Computed values

DFT-HSE06 gives Mg2CdZnSe4 in I-42m a calculated energy gap of 2.6 eV. HSE03 gives Rh$_{2}$Y$_{2}$Zn in Immm a calculated energy gap of 0.0 eV.